Calculated properties

r²SCAN ΔSCF on r²SCAN+rVV10 geometries gives a surface Zn atom (bonded to 2 O, and to 2 F of the adsorbate; 0.2 Å above the adsorbate-free surface's top heavy atom) beside intact adsorbed MoF6 on bare wurtzite ZnO(10-10) (coverage 0.75 per nm²) (remark: its lab check passed, but had no case like this; its calibration, in a metal, may not carry over; at best metastable, as a reacted form is lower; a bond of the surface opens) an E_B(Zn 2p3/2) (adsorbate-free surface E_vac = 0, calibrated to one experimental line) of 1027.10 eV.